Crystal	Space group	System	Functional	Charge gap of the paramagnetic DMFT solution [eV]	Correlation-induced mass enhancement calculated with DMFT	γ per formula unit (DMFT) [mJ/(mol K²)]	Largest screened local moment along one axis from paramagnetic DMFT [Bohr magnetons]	Largest unscreened (instantaneous) local moment along one axis within DMFT [Bohr magnetons]
Cu9Co8Se16	I-42m	double counting: fixed, bands: pbesol, kelvin: 600	PBEsol+DMFT at 600 K with a fixed double counting, paramagnetic	0.0	1.87	144.4	0.94	1.71